{"formula": "Na5HF4", "sg": "C2/m, #12", "case": "biaxial ε_∥ = -0.5%, (010) plane", "xc": "DFT-LDA", "theoretical band gap [eV]": 3.87}
{"formula": "delafossite AgInO2", "sg": "R-3m", "case": "-3% biaxial strain in the (11-20) plane, other dimensions held", "xc": "r2SCAN meta-GGA", "theoretical band gap [eV]": 0.89, "lab value": "unstrained AgInO2 (α, delafossite, R-3m): band gap = 1.92 eV"}
{"formula": "SnPdS", "sg": "Pca2_1, #29", "xc": "HSE03", "theoretical band gap [eV]": 0.25}
{"formula": "europium oxybromide", "sg": "P4/nmm, #129", "xc": "MGGAC", "theoretical band gap [eV]": 0.35}
{"formula": "gold trichloride", "sg": "P2_1/c, #14", "case": "under 2 GPa pressure", "xc": "mBJ", "theoretical band gap [eV]": 1.78}
{"formula": "Pb2S3", "sg": "P2_1/c, #14", "case": "under 2 GPa pressure", "xc": "DFT (PBEsol)", "theoretical band gap [eV]": 0.99}
{"formula": "RuNiZr2", "sg": "Pmc2_1, #26", "xc": "DFT (PBEsol)", "theoretical band gap [eV]": 0.00}
{"formula": "NiOsF6", "sg": "R-3, #148", "xc": "MS-PBEl", "theoretical band gap [eV]": 0.00}
{"formula": "Ga7InSe5S3", "sg": "P3m1, #156", "xc": "rev-vdW-DF2", "theoretical band gap [eV]": 0.76}
{"formula": "BaOsGeO6", "sg": "P312", "xc": "DFT (PBEsol)", "theoretical band gap [eV]": 0.00}
{"formula": "CrTa2", "sg": "I4/mmm, #139", "case": "+1% axial strain in the [110] direction", "xc": "HSE06 hybrid DFT", "theoretical band gap [eV]": 0.00}
{"formula": "Al2In3B3P8", "sg": "P222, #16", "case": "(010)-plane biaxial strain: +2%, cell clamped out of plane", "xc": "M08-HX", "theoretical band gap [eV]": 3.24}
{"formula": "Tl2CaSe2O8", "sg": "R-3m, #166", "xc": "r2SCAN meta-GGA", "theoretical band gap [eV]": 4.30}
{"formula": "Ni2Al3", "sg": "I4/mmm", "xc": "TM", "theoretical band gap [eV]": 0.00}
{"formula": "IrLaSbO6", "sg": "P312, #149", "case": "biaxial ε_∥ = -1.5%, (0001) plane", "xc": "r2SCAN meta-GGA", "theoretical band gap [eV]": 0.00}
{"formula": "Ti2TaNbNi2Ga10", "sg": "I4/mmm", "xc": "r2SCAN meta-GGA", "theoretical band gap [eV]": 0.00}
{"formula": "Cu15Pd", "sg": "P-6m2, #187", "xc": "HSE12s", "theoretical band gap [eV]": 0.00}
{"formula": "TiHfLi4Na4O8", "sg": "P-1, #2", "xc": "M08-SO", "theoretical band gap [eV]": 6.79}
{"formula": "Pd2V", "sg": "Immm, #71", "case": "biaxial ε_∥ = -1%, (010) plane", "xc": "rev-vdW-DF2", "theoretical band gap [eV]": 0.00}
{"formula": "NiY5Se4", "sg": "I4/m, #87", "case": "biaxial ε_∥ = +0.8%, (001) plane", "xc": "r2SCAN meta-GGA", "theoretical band gap [eV]": 0.00}
{"formula": "orthorhombic bismuth triselenide", "sg": "Pnma, #62", "case": "+0.75% axial strain in the [010] direction", "xc": "r2SCAN0", "theoretical band gap [eV]": 2.35, "lab value": "unstrained Bi2Se3 (tetradymite, R-3m): band gap = 0.27 eV (298 K)"}
{"formula": "Mo2SSe3", "sg": "Pm", "case": "on the lattice of Hf2SSe3", "xc": "HSE06 hybrid DFT", "theoretical band gap [eV]": 0.00}
{"formula": "La2Au6Tl", "sg": "P-3m1", "case": "on the lattice of La2Au6Al", "xc": "HISS", "theoretical band gap [eV]": 0.00}
{"formula": "mercury oxide", "sg": "R3m, #160", "case": "lattice fixed to that of CdO", "xc": "HSE06 hybrid DFT", "theoretical band gap [eV]": 0.00, "lab value": "unstrained HgO (montroydite, Pnma): band gap = 1.9 eV"}
{"formula": "Mn3MgSeSTe2", "sg": "Cm, #8", "xc": "GW (G₀W₀@r2SCAN)", "theoretical band gap [eV]": 1.96}
{"formula": "In3As2Sb", "sg": "P-3m1, #164", "xc": "LDA (VWN)", "theoretical band gap [eV]": 0.00}
{"formula": "Ga2Na2SeTe3", "sg": "Fmm2, #42", "case": "biaxial ε_∥ = -1.2%, (010) plane", "xc": "DFT-LDA", "theoretical band gap [eV]": 0.30}
{"formula": "Ga3PdCa3Ge2", "sg": "P-62m, #189", "case": "(0001)-plane biaxial strain: +3%, cell clamped out of plane", "xc": "DFT (PBEsol)", "theoretical band gap [eV]": 0.00}
{"formula": "Co6Hf2C", "sg": "Fm-3m, #225", "case": "FM", "xc": "HSE06 hybrid DFT", "theoretical band gap [eV]": 0.00}
{"formula": "Y5BSe4", "sg": "I4/m", "xc": "r2SCAN meta-GGA", "theoretical band gap [eV]": 0.00}
{"formula": "CuTiTa", "sg": "P4/nmm, #129", "xc": "r2SCAN meta-GGA", "theoretical band gap [eV]": 0.00}
{"formula": "AgAuLa2Si2", "sg": "P-6m2, #187", "xc": "DFT (PBEsol)", "theoretical band gap [eV]": 0.00}